Simulation summary

Crystal  Symmetry  System  Functional  Remark  Result
the reactant complex of the gas-phase protolysis MoO2F2 + H2O2 → MoO2(OOH)F + HF  -  singlet  PBE0-D3(BJ)//ωB97X-D3(BJ)  not checked against measurements  298 K enthalpy referenced to the isolated reactants -42.5 kJ/mol
beta-gallium oxide  -  Ca–vacancy defect pair (Ca_Ga–Vac_O), charge +2, spin 1/2, on the Ga site with 4 O at a mean 1.84 Å and the O site with 3 Ga at a mean 1.91 Å, about C1 symmetry, nucleus: Ga with 4 O at 1.83 to 1.86 Å, 3.36 Å from the atom with the most spin  HSE  the isotropic part lacks core polarization  ⁶⁹Ga principal hyperfine coupling constant (smallest in magnitude) -13.3 MHz; intermediate-magnitude principal value of the ⁶⁹Ga hyperfine tensor -14.7 MHz; gallium-69 hyperfine parameter along the principal axis of strongest coupling -15.0 MHz
gaseous SF  -  name: sulfur monofluoride  binary-encounter-Bethe (BEB) theory on G0W0 levels//ωB97X-D3(BJ)  not checked against measurements  total ionization cross section at an incident electron energy of 12 eV 0.198 Å²; total ionization cross section at an incident electron energy of 15 eV 0.680 Å²; total ionization cross section at an incident electron energy of 20 eV 1.50 Å²; total ionization cross section at an incident electron energy of 30 eV 2.90 Å²; total ionization cross section at an incident electron energy of 50 eV 4.14 Å²; total ionization cross section at an incident electron energy of 70 eV 4.49 Å²
m-hafnium oxide  -  C–S defect pair (C_O–S_O), charge +1, spin 1/2, on the O site with 3 Hf at a mean 2.08 Å and the O site with 3 Hf at a mean 2.08 Å, about C1 symmetry, nucleus: S with 1 C at 1.72 Å and 4 Hf at 2.42 to 3.06 Å, part of the defect, 1.72 Å from the atom with the most spin  DD-PBE0 on HSE06 geometries  -  ³³S quadrupolar coupling constant CQ -22.4 MHz; net unpaired spin inside the atomic Voronoi polyhedron 0.112 electrons
bare Ge(100), with buckled dimers (p(2×2))  -  Al atom (bonded to 3 C, and to 2 Ge of the surface) of intact adsorbed AlMe3, coverage 0.78 per nm²  r2SCAN ΔSCF on r2SCAN+rVV10 geometries  its lab check passed, but had no case like this; its calibration, in a metal, may not carry over; at best metastable, as a reacted form is lower  Al 2p3/2 core-level binding energy (CLBE, from the surface's pre-adsorption vacuum level, aligned to one measured peak) 78.40 eV
pristine Ir(111)  -  band of the in-plane vibration of H bonded to three Ir (the highest in wavenumber of 3 such; 2 modes per cell) at the reacting site after the step SiH3* → SiH2* + H* (earlier: SiH4 dissociates at its bond to H), 1.0 nm² supercell  GGA-PBEsol  such values missed their lab check in r2SCAN+rVV10; one H had left the Si atom beforehand, which the equation doesn't show; the product may have lower forms  intensity-weighted mean harmonic frequency 634 cm⁻¹
Ta-terminated (0001) face of θ-TaN  -  ordered monolayer of the phosphonic acid C18H39O3P (R-PO(OH)2 → RPO3H* + ½ H2, R = octadecyl), packing density 3.84 molecules/nm², 2 per supercell  BEEF-vdW on rev-vdW-DF2 geometries  not checked against measurements  work function of the bare surface 5.25 eV
bare tetragonal SrTiO3(001), TiO2-ended  -  ordered monolayer of the amine C12H27N (R-NH2 → RNH2*, R = dodecyl), packing density 4.95 molecules/nm², 3 per supercell  r2SCAN+rVV10 on rev-vdW-DF2 geometries  not checked against measurements  energy of reaction per attached molecule starting from the unfunctionalised substrate and the gas (negative if downhill) -2.07 eV
the aqueous cleavage of the Ge-Ge bond of Ge(GeH3)(OH)2-GeH3 (a cluster model of germanium) by OH⁻  -  6 further explicit waters, etchant at 1 mol/L, associative path  PBE0-D3(BJ)/SMD//B3LYP-D4  this method missed its lab check; ωB97M-V's barriers for Ge and SiGe are far above those from measured etch rates  Gibbs energy of activation at 25 °C taken as the largest increase from the reactants or any preceding minimum 65.7 kJ/mol; log10(k_Eyring/s⁻¹) per bond at 25 °C with 1 mol/L etchant 1.3
TiSi2  Fddd  Os on Si's site  PBEsol on r2SCAN geometries  not checked against measurements  solution energy of Os relative to bulk Os and bulk Si 1.81 eV
β-silicon nitride  -  Ag substituting for Si (Ag_Si), charge -2, spin 1/2, about Cs symmetry, nucleus: Si with 4 N at 1.65 to 1.76 Å, 3.14 Å from the atom with the most spin, mean of 2 alike  HSE  the isotropic part lacks core polarization  ²⁹Si principal hyperfine coupling constant (smallest in magnitude) 1.34 MHz; middle principal silicon-29 HFC value by magnitude 3.37 MHz; largest-magnitude principal value of the ²⁹Si hyperfine tensor 4.01 MHz
(110) silicon with a SiO2 overlayer  -  Si dangling bond (backed by three Si, a centre of the Pb family) with P in place of the Si near the interface, 0.8 Å from interface 2 on the Si side  HSE  one site in one model; shallow levels aren't counted  stable charge q for EV ≤ EF ≤ EC of Si 0.00 e
AlN(0001), with three F for every four top Al atoms  -  surface Al atom (bonded to F and 3 N; 1.7 Å below the adsorbate-free surface's top heavy atom) beside intact adsorbed HNMe2, coverage 1.00 per nm²  PBEsol ΔSCF on r2SCAN+rVV10 geometries  its lab check passed, but had no case like this; the slab has an unscreened polarization field; the slab's own field lowers the top's lines by roughly 0.55 eV against the substrate's; a bond of the surface opens  Al 2p3/2 chemical shift referenced to the substrate's own Al 2p3/2 line -0.28 eV
diamond(111), with one H on each top C atom  -  etch step (*C)3CH + I(g) → (*C)3C• + HI(g) (I• taking H), 0.88 nm² cell  rev-vdW-DF2//r2SCAN+rVV10  r2SCAN+rVV10 missed its lab check on barriers; no saddle was found; semilocal DFT tends to lower or remove radicals' barriers; the gas has taken charge in one state, which semilocal DFT tends to put too low  activation energy from the adsorbed state 1.81 eV
α-alumina  -  Ca–F defect pair (Ca_Al–F_O), charge +1, spin 1/2, about C1 symmetry, nucleus: Al with 6 O at 1.80 to 2.17 Å, 2.17 Å from the atom with the most spin  HSE  -  ²⁷Al nuclear quadrupole coupling constant (NQCC) -6.75 MHz; quadrupolar asymmetry parameter ηQ 0.71; net unpaired spin inside the atomic Voronoi polyhedron -0.007 electrons; PAW-sphere s spin population of the atom -0.003 electrons; net p-electron spin within the atom's projector augmented-wave sphere -0.004 electrons; atomic d spin population ρd (PAW sphere) -0.001 electrons
amorphous Ga-Zn oxide (Ga:Zn = 1:1)  -  Ga atom (bonded to 5 O; 3.95 Å from the defect) at interstitial H (charge -1; as a hydroxyl; nearest metals Zn at 2.4 Å, Ga at 2.5 Å, Ga at 2.6 Å, Zn at 2.7 Å and Ga at 3.0 Å)  LAK on r2SCAN geometries  such values missed their lab check; a learned potential made the glass; metals trap two of the electrons; includes a lasting rearrangement of the glass  C_Q (e²qQ/h) of ⁷¹Ga -17.4 MHz